Calculated properties

Formula, Space group, Method, Epitaxial strain on SrTiO3(001) at the optimal symmetry-conserving lattice match [%], MCIA on SrTiO3(001) (mismatch ≤ 2%) [Å²], ε_misfit for the best simple lattice match to SrTiO3(001) without symmetry breaking [%], Strain ε at the optimal simple lattice match with SrTiO3(001) [%]
Ba2Nb5O9, P4/mmm, r²SCAN, 6.5, 137, 6.54, 6.5